When NiCu₃ (space group P4/mmm) is calculated with r2SCAN, the imaginary part of the interband dielectric function at 3 eV is 9.4 and the imaginary part of the interband dielectric function at 5 eV is 5.1. When YCo (space group Pnma) is calculated with r2SCAN, the Y 4d orbital occupancy per atom is 2.1, the centre of gravity of the occupied Y 4d states with respect to the Fermi energy is -1.85 eV, the Co 3d orbital occupancy per atom is 7.9 and the centre of gravity of the occupied Co 3d states with respect to the Fermi energy is -2.20 eV. We ran r2SCAN on NaCrSnS4 (space group Pm) and found that its hull distance is 7 meV/atom, its cohesive energy of the solid is 3.76 eV/atom, its density ρ is 3.45 g cm⁻³ and its spin-orbit-corrected formation energy per atom is -0.950 eV/atom. When Sr₄Fe₃O₁₀ (space group P1̄) is calculated with r²SCAN+U, the net magnetization is 0.47 μ_B/atom. We ran r2SCAN on Mn2IrSi (space group F-43m) and found that its imaginary part of the interband dielectric function at 3 eV is 16 and its imaginary part of the interband dielectric function at 5 eV is 11. We ran r2SCAN on ScMg₄Au₅ (space group P4/mmm) and found that its colour parameter L* is 90, its CIE 1976 a* coordinate is 1, its CIE 1976 b* coordinate is 2 and its C*ab is 3. When Mg₃In₃Sn₂ (space group Pmmm) is calculated with r2SCAN, the Sn 5p orbital occupancy per atom is 3.1 and the centre of gravity of the occupied Sn 5p states with respect to the Fermi energy is -2.93 eV. When Pt₂CuGa₃ (space group R3̄c) is calculated with r2SCAN, the Ga 4p orbital occupancy per atom is 2.0 and the centre of gravity of the occupied Ga 4p states with respect to the Fermi energy is -3.87 eV. We ran r2SCAN on Cd2P3I (space group C2/c) and found that its energy separation between the two highest valence bands is 0.49 eV. When Sr₃Fe₂TeO₉ (space group P3̄m1) is calculated with r²SCAN+U, the electron effective mass for density of states calculations is 3.1 m_0, the conduction-band effective DOS at room temperature is 1.4e+20 cm^-3, the energy separation to the next conduction band of the same spin is 0.12 eV, the effective mass (holes) is 2.6 m_0, the valence band DOS mass is 7.0 m_0 and the NV (300 K) is 4.7e+20 cm^-3. We ran r²SCAN shifted to the HSE06 gap on K₃ReO₂(CN)₄ (space group P1̄) and found that its n at 589 nm along the indicatrix axis 54° from the crystallographic c axis is 1.68, its principal refractive index at 589 nm (26° from b) is 1.73 and its index of refraction at 589 nm along a principal axis tilted 23° from a is 1.83. We ran r²SCAN+rVV10 on C12H18MoN6O3 (space group R-3) and found that its N 2p orbital occupancy per atom is 3.3, its centre of gravity of the occupied N 2p states with respect to the top of the valence band is -4.55 eV, its H 1s orbital occupancy per atom is 0.7 and its centre of gravity of the occupied H 1s states with respect to the top of the valence band is -5.78 eV.